HSE06 with spin-orbit coupling where it matters, at 300 K gives ordered Ba₃Sb₀.₅P₁.₅ (I4̄2d) (carriers: electrons) a m*_DOS,e (HSE06) of 0.44 m0. HSE06 with spin-orbit coupling where it matters, at 300 K gives α-GaO(OH) (Pnma) a m*_DOS,e (HSE06) of 0.32 m0. HSE06 with spin-orbit coupling where it matters, at 300 K gives InAlSe₃ (P6₁) a m*_DOS,e (HSE06) of 0.81 m0. HSE06 with spin-orbit coupling where it matters, at 300 K gives Ba₆BiP₃ (P2₁/m) a m*_DOS,e (HSE06) of 0.70 m0. HSE06 with spin-orbit coupling where it matters, at 300 K gives Mg₂ZnSe₂S (Cmc2₁) a m*_DOS,e (HSE06) of 0.21 m0. HSE06 with spin-orbit coupling where it matters, at 300 K predicts that ordered Ga₀.₅Al₀.₅N (P3m1) has a m*_DOS,e (HSE06) of 0.26 m0. HSE06 with spin-orbit coupling where it matters, at 300 K gives ordered PbTe₀.₅Se₀.₅ (R3̄m) a m*_DOS,e (HSE06) of 0.15 m0. HSE06 with spin-orbit coupling where it matters, at 300 K gives ordered Mg₀.₅Zn₀.₅S (P4̄m2) a m*_DOS,e (HSE06) of 0.23 m0. HSE06 with spin-orbit coupling where it matters, at 300 K gives Zn₃BeSe₄ (P4̄3m) a m*_DOS,e (HSE06) of 0.16 m0. HSE06 with spin-orbit coupling where it matters, at 300 K predicts that ordered ZnSe₀.₈S₀.₂ (R3m) has a m*_DOS,e (HSE06) of 0.15 m0. HSE06 with spin-orbit coupling where it matters, at 300 K gives orthorhombic Ba₂SiO₄ (Pnma) a m*_DOS,e (HSE06) of 0.73 m0.